DFT results

Within r²SCAN+rVV10, the (013) surface of Tm2Hg (Pnma) is found to have a γ_surf of 1.46 J/m².
Within r²SCAN+rVV10, Tb3AlS6(110) surface (Cmc2_1, No. 36) is found to have a γ_surf of 0.80 J/m².
AgZn2InS4(103) surface (I-4, No. 82) was studied in DFT (r2SCAN), where its γ_surf equals 0.57 J/m².
strontium peroxide(101) surface (Immm, No. 71) was studied in DFT (r2SCAN) (remark: perhaps lowered by a distortion), where its γ_surf equals 0.48 J/m².
Within r²SCAN+rVV10, the (0001) surface of HgSbP (P3m1) is found to have a γ_surf of 0.41 J/m².
NaAuTe(11-20) surface (P6_3/mmc, No. 194) was studied in r²SCAN+rVV10, where its γ_surf equals 0.40 J/m².
Within r²SCAN+rVV10, Ba3SrCa2W2O12(112) surface (P1, No. 1) is found to have a γ_surf of 1.23 J/m².
Within r²SCAN+rVV10, stannite Cu2BeSnS4(001) surface is found to have a γ_surf of 0.68 J/m².
Rb2Te3(001) surface (Pnma, No. 62) was studied in r²SCAN+rVV10, where its γ_surf equals 0.26 J/m².
Within DFT (r2SCAN), Nb3Re2C(111) surface (P4_132, No. 213) is found to have a γ_surf of 2.76 J/m².
The (210) surface of BaTe3 (P-421m) was studied in r²SCAN+rVV10, where its γ_surf equals 0.48 J/m².
SrPd8Cu4(210) surface (I4/mmm, No. 139) was studied in DFT (r2SCAN), where its γ_surf equals 1.55 J/m².
The (121) surface of Ag2BeGeS4 (I-4) was studied in DFT (r2SCAN), where its γ_surf equals 0.51 J/m².
Within DFT (r2SCAN), ScAgAl2(221) surface (P4/mmm, No. 123) is found to have a γ_surf of 1.33 J/m².
Within DFT-PBEsol, ZrNbSi(001) surface (I4/mmm, No. 139) is found to have a γ_surf of 2.07 J/m².
Within r²SCAN+rVV10, BaSnSb2(110) surface (I4/mcm, No. 140) is found to have a γ_surf of 0.60 J/m².